tetragonal Cu1 La4 Zn1 [P4/mmm, tetragonal], (110) surface plane, 10.5-Å-thick slab | GGA-PBEsol | density of states within about 0.2 eV of the Fermi level: 1.218 states/eV per atom